- ordered Ga0.6In0.4As0.8Sb0.2 (space group Cm): HISS calculated energy gap 1.11 eV
- Ta2Cr2C3 (space group C2/m): HISS calculated energy gap 0.00 eV